Simulation summary

crystal  case  theory  maximum Cl–Zr–Si valence angle [degrees]
gaseous Zr(SiCl3)Cl3⁻  doublet, anion of: trichloro(trichlorosilyl)zirconium  ωB97X-D3(BJ)  115